ωB97M-V/SMD//B3LYP-D4 run on the transition state in the aqueous oxidation of the Ge-Ge bond of Ge(GeH3)3-GeH3 (a cluster model of germanium) by H2O2 with HF, 3 further explicit waters, etchant at 1 mol/L, its parts already together, one-step oxidation; at this point: 2 Ge-O bonds form, Ge-Ge breaks, O-O breaks and H transfer (remark: probably too high, as this functional overestimates saddles with a long O-O bond) finished: Ge-Ge Wiberg bond order (bond to the leaving group) = 0.72, IAO-derived charge of the germanium center = -0.05 e, charge of the departing Ge atom in the intrinsic atomic orbital basis = 0.41 e, Wiberg bond order of the Ge–O bond being formed = 0.19
ωB97M-V/SMD//B3LYP-D4 run on the first intermediate in the aqueous cleavage of the Ge-Ge bond of Ge(GeH3)(OH)2-GeH3 (a cluster model of germanium) by water, 4 further explicit waters, in pure water, associative path; at this point: adduct finished: Ge-Ge Wiberg bond order (bond to the leaving group) = 0.92, IAO-derived charge of the germanium center = 0.93 e, charge of the departing Ge atom in the intrinsic atomic orbital basis = 0.23 e